Computed values

Q: What does PBEsol on r²SCAN geometries give for Cu dissolved in wolfram (space group Pm-3n) (remark: the same calculation in r2SCAN missed its lab check on differences between solutes)?
A: The equilibrium activation energy for diffusion by the vacancy mechanism, relative to its most stable site is 6.57 eV.

Task: estimate the optB86b-vdW on r²SCAN geometries result for Co dissolved in zirconium (space group P63/mmc) (remark: the same calculation in r2SCAN missed its lab check on differences between solutes; this route is in doubt).
Answer: equilibrium activation energy for diffusion by the vacancy mechanism, relative to its most stable site 3.00 eV

Task: estimate the RPBE on r²SCAN geometries result for Li dissolved in ruthenium metal (space group P63/mmc) (remark: the same calculation in r2SCAN missed its lab check on differences between solutes).
Answer: equilibrium activation energy for diffusion by the vacancy mechanism, relative to its most stable site 4.25 eV

Q: What does r2SCAN give for W dissolved in rhenium (space group P63/mmc) (remark: this method missed its lab check on differences between solutes)?
A: The equilibrium activation energy for diffusion by the vacancy mechanism, relative to its most stable site is 4.81 eV.

Task: estimate the optB86b-vdW on r²SCAN geometries result for Na dissolved in iridium (space group Fm-3m) (remark: the same calculation in r2SCAN missed its lab check on differences between solutes).
Answer: equilibrium activation energy for diffusion by the vacancy mechanism, relative to its most stable site 4.16 eV

Q: What does RPBE on r²SCAN geometries give for Ti dissolved in tantalum metal (space group Im-3m) (remark: the same calculation in r2SCAN missed its lab check on differences between solutes)?
A: The equilibrium activation energy for diffusion by the vacancy mechanism, relative to its most stable site is 3.51 eV.